Simulation summary

We ran DFT-HSE06 on a (100)-oriented LaAg2Sn2 surface (I4/mmm, tetragonal) (9.0 Å film) and found that its work function is 3.8 eV.
We ran HISS on a (100)-oriented EuZn2Sn2 surface (P4/nmm, tetragonal) (6.8 Å film) and found that its work function is 4.3 eV.
When a (100)-oriented BaInP surface (Pnma, orthorhombic) (11.4 Å film) is calculated with DFT-r2SCAN, the work function is 3.4 eV.
We ran v2-sregTM on a film, in (100) orientation, of Au2Cu8Ge (about 13 Å thick (on the ordered crystal's own axes), with Hg for the outermost Au) and found that its work function is 4.7 eV.
We ran DFT-r2SCAN on a (001)-oriented MnNiGe surface (Pnma, orthorhombic) (14.0 Å film) and found that its work function is 4.5 eV.
When the (110) surface of Ti2Mo2Ru (I4/mmm) (4.4 Å film) is calculated with DFT-HSE06, the work function is 4.4 eV.
We ran DFT-PBEsol on the (110) surface of MgZrPd2 (Fm-3m) (4.6 Å film) and found that its work function is 3.9 eV.
When a (010)-oriented HfPtSi2 surface (Pmn2_1, orthorhombic) (17.1 Å film) is calculated with DFT (LDA), the work function is 4.1 eV.
We ran HSE06+D3(BJ) on a free-standing 2D crystal of ZrNbTe4 (C2/m, monoclinic) (2 layers) and found that its work function is 4.8 eV.
We ran OFR2 on a film, in (001) orientation, of ZrIr4Sn6 (about 10 Å thick (on the ordered crystal's own axes)) and found that its work function is 4.6 eV.
When a (001)-oriented ZrPdGe surface (Pnma, orthorhombic) (7.7 Å film) is calculated with DFT-PBEsol, the work function is 3.8 eV.
When a neutral vacant hafnium site in a sheet of Hf2TiTe6 (27-atom cell) is calculated with HSEsol, the work function is 5.5 eV.
We ran DFT-PBEsol on a silicon atom occupying a phosphorus lattice site in a sheet of GeP (1 in 24) (remark: doubtful: a missing or small moment may come from starting with too little spin, or none) and found that its work function is 5.4 eV.
We ran HSE03 on a (110)-oriented Sc3BiTe2 surface (I4/mmm, tetragonal) (11.7 Å film) and found that its work function is 3.5 eV.
We ran r2SCAN+SOC on a (111)-oriented AuCu3-type UIr3 surface (6.9 Å film) and found that its work function is 4.3 eV.
We ran DFT-PBEsol on a (11-20)-oriented Cr2C surface (R-3m, rhombohedral) (4.1 Å film) and found that its work function is 4.2 eV.